uncovered (0001) face of ruthenium, surface Ru atom (bonded to 9 Ru, and to Cl of the adsorbate; level with the adsorbate-free surface's top heavy atom; one of 5 alike) beside reacted WOCl4 (split into Cl3OW (on Ru) and Cl (on Ru)), coverage = 0.99/nm2 by RPBE ΔSCF on r²SCAN+rVV10 geometries (remark: its lab check passed, but had no case like this; other products may be lower) → EB(Ru 3d5/2) (EF = 0, calibrated to one experimental line) 279.74 eV, XPS chemical shift of Ru 3d5/2 from the substrate component -0.26 eV
clean RuAl(110), surface Ru atom (bonded to 6 Al and 4 Ru, and to N of the adsorbate; 0.2 Å above the adsorbate-free surface's top heavy atom) beside intact adsorbed SiMe3(NMe2), coverage = 1.00/nm2 by RPBE ΔSCF on r²SCAN+rVV10 geometries (remark: its lab check passed, but had no case like this; its calibration, in a metal, may not carry over) → EB(Ru 3d5/2) (EF = 0, calibrated to one experimental line) 278.83 eV